Simulation summary

FeAlGa (Fdd2)
functional: SOGGA
Voigt–Reuss–Hill shear modulus: 92.79 GPa
E_VRH: 234.2 GPa
largest normal-mode wavenumber at the simulation cell's Brillouin-zone center: 419.7 cm⁻¹
mixing energy relative to FeAl2 and FeGa2 in the Fddd structure: -26.02 meV atom⁻¹
ν (Hill average): 0.262
speed of sound (longitudinal, polycrystalline): 6.514 km s⁻¹

GePtO4 (Cmmm)
functional: MACE-MPA-0 (machine-learned potential)
Voigt–Reuss–Hill shear modulus: 77.92 GPa
E_VRH: 203.9 GPa
ν (Hill average): 0.308
speed of sound (longitudinal, polycrystalline): 5.718 km s⁻¹
vt (polycrystal): 3.010 km s⁻¹
ΘD (elastic): 455.1 K

orthorhombic Ga4Pt2ZrHf (Amm2)
functional: MACE-MPA-0 (machine-learned potential)
Voigt–Reuss–Hill shear modulus: 55.90 GPa
E_VRH: 149.2 GPa
largest normal-mode wavenumber at the simulation cell's Brillouin-zone center: 227.7 cm⁻¹
mixing energy relative to ZrPtGa2 and HfPtGa2 in the Cmcm structure: 0.497 meV atom⁻¹
ν (Hill average): 0.335
speed of sound (longitudinal, polycrystalline): 4.424 km s⁻¹

ZrZnInAl (Pmmm)
functional: PET-MAD-S 1.6 (machine-learned potential)
Voigt–Reuss–Hill shear modulus: 49.44 GPa
E_VRH: 125.1 GPa
ν (Hill average): 0.265
speed of sound (longitudinal, polycrystalline): 4.788 km s⁻¹
vt (polycrystal): 2.707 km s⁻¹
ΘD (elastic): 339.8 K

WTiSiGe3 (C2)
functional: PET-OMAD-S (machine-learned potential)
Voigt–Reuss–Hill shear modulus: 101.0 GPa
E_VRH: 249.5 GPa
ν (Hill average): 0.234
speed of sound (longitudinal, polycrystalline): 5.700 km s⁻¹
vt (polycrystal): 3.357 km s⁻¹
ΘD (elastic): 451.7 K

tetragonal SnCdNa2Te4 (I-4)
functional: MACE-MPA-0 (machine-learned potential)
Voigt–Reuss–Hill shear modulus: 5.14 GPa
E_VRH: 14.01 GPa
C11: 29.65 GPa
C12: 14.43 GPa
C13: 16.13 GPa
C33: 15.47 GPa

tetragonal AlInCu2S4 (I-42m)
functional: PET-OMAD-S (machine-learned potential)
Voigt–Reuss–Hill shear modulus: 27.44 GPa
E_VRH: 73.88 GPa
C11: 103.0 GPa
C12: 71.82 GPa
C13: 68.75 GPa
C33: 97.49 GPa

Y4N2O3 (C2/m)
functional: PBEsol
Voigt–Reuss–Hill shear modulus: 60.88 GPa
E_VRH: 156.9 GPa
ν (Hill average): 0.289
speed of sound (longitudinal, polycrystalline): 6.290 km s⁻¹
vt (polycrystal): 3.429 km s⁻¹

tetragonal AuLiZr2 (P4/mmm)
functional: PET-MAD-S 1.6 (machine-learned potential)
remark: doubtful: it relaxed to a cell whose proportions differ from the given one's by over 8%
Voigt–Reuss–Hill shear modulus: 29.21 GPa
E_VRH: 80.46 GPa
C11: 133.8 GPa
C12: 74.81 GPa
C13: 108.1 GPa
C33: 181.5 GPa

orthorhombic Pt6Fe2MnMg3 (Cmmm)
functional: MACE-MPA-0 (machine-learned potential)
remark: not the ground state
Voigt–Reuss–Hill shear modulus: 70.05 GPa
E_VRH: 182.0 GPa
largest normal-mode wavenumber at the simulation cell's Brillouin-zone center: 310.9 cm⁻¹
mixing energy relative to MgFePt2 and MgMnPt2 in the P4/mmm structure: 4.388 meV atom⁻¹
ν (Hill average): 0.299
speed of sound (longitudinal, polycrystalline): 4.353 km s⁻¹

AlB3P2As2 (P3m1)
functional: PET-OMat-S (machine-learned potential)
Voigt–Reuss–Hill shear modulus: 75.69 GPa
E_VRH: 185.2 GPa
C11: 204.0 GPa
C12: 44.31 GPa
C13: 58.87 GPa
C33: 289.7 GPa

triclinic SnAgCuBaS3Se (P1)
functional: PET-MAD-S 1.6 (machine-learned potential)
Voigt–Reuss–Hill shear modulus: 16.80 GPa
E_VRH: 43.65 GPa
largest normal-mode wavenumber at the simulation cell's Brillouin-zone center: 349.8 cm⁻¹
ν (Hill average): 0.299
speed of sound (longitudinal, polycrystalline): 3.450 km s⁻¹
vt (polycrystal): 1.848 km s⁻¹

orthorhombic ZnRh5 (Cmmm)
functional: PET-OMAD-S (machine-learned potential)
Voigt–Reuss–Hill shear modulus: 124.9 GPa
E_VRH: 318.9 GPa
ν (Hill average): 0.277
speed of sound (longitudinal, polycrystalline): 5.823 km s⁻¹
vt (polycrystal): 3.236 km s⁻¹
ΘD (elastic): 451.1 K

rhombohedral MgCa4Se5 (R-3m)
functional: PET-OMAD-S (machine-learned potential)
Voigt–Reuss–Hill shear modulus: 32.88 GPa
E_VRH: 81.50 GPa
C11: 93.29 GPa
C12: 29.58 GPa
C13: 33.73 GPa
C33: 88.27 GPa

monoclinic Hg2Zn2Se2STe (Pm)
functional: Stillinger-Weber (force field)
Voigt–Reuss–Hill shear modulus: 24.99 GPa
E_VRH: 66.39 GPa
largest normal-mode wavenumber at the simulation cell's Brillouin-zone center: 403.9 cm⁻¹
mixing energy relative to Hg4Se2STe and Zn4Se2STe in the Pm structure: 7.344 meV atom⁻¹
ν (Hill average): 0.329
speed of sound (longitudinal, polycrystalline): 3.793 km s⁻¹

orthorhombic ZnSr2PAs (Cmc2_1)
functional: PET-OMat-S+D3(BJ) (machine-learned potential)
Voigt–Reuss–Hill shear modulus: 29.94 GPa
E_VRH: 74.35 GPa
ν (Hill average): 0.242
speed of sound (longitudinal, polycrystalline): 4.417 km s⁻¹
vt (polycrystal): 2.578 km s⁻¹
ΘD (elastic): 289.0 K